Simulation summary

With RPBE//r²SCAN+rVV10, we obtain for the removal of one surface atom as ZrF4(g) on restructured bare (001) surface of monoclinic ZrO₂ following exchange of 2.8 oxygen atoms per nm² for 2 F apiece (1.07 nm^2 surface supercell) (remark: not checked against measurements; an upper bound) a removal energy of the most easily removed site found, with surface species providing any ligands of 3.47 eV. Calculations on an O atom (bonded to 1 In, 1 Ga and 2 Zn; 3.02 Å from the defect) at an O vacancy holding one H (charge +1; as H on metal; the missing O was bonded to 2 In, 1 Ga and 1 Zn; nearest metals Ga at 1.6 Å, Zn at 2.1 Å, In at 2.4 Å, In at 2.5 Å and Ga at 3.2 Å) in amorphous In-Ga-Zn-O (In:Ga:Zn = 4:1:1) with LAK on r²SCAN geometries (remark: such values missed their lab check; a learned potential made the glass) yield an oxygen-17 quadrupolar coupling C_Q of 3.10 MHz. Calculations on gaseous ScH2 (name: scandium dihydride) with G0W0@ωB97X-D3(BJ)//ωB97X-D3(BJ) (remark: not checked against measurements) yield a binding energy of occupied level 1 counted down from the HOMO, degenerate levels counted once of 6.7 eV, a binding energy of occupied level 2 counted down from the HOMO, degenerate levels counted once of 9.3 eV, a binding energy of occupied level 3 counted down from the HOMO, degenerate levels counted once of 10.2 eV, a binding energy of occupied level 4 counted down from the HOMO, degenerate levels counted once of 10.3 eV, a binding energy of occupied level 5 counted down from the HOMO, degenerate levels counted once of 38.2 eV and a binding energy of occupied level 6 counted down from the HOMO, degenerate levels counted once of 39.1 eV. With DFT-PBEsol, we obtain for the band of the Al-N stretch of NH2 bonded to Al (one mode per cell) on AlN(10-10), with one NH2 on each top Al and one H on each top N (0.9 nm² cell) (remark: not checked against measurements; rough, from few k-points) an IR band intensity per simulation cell (sum over both field directions parallel to the surface) of 370 km/mol.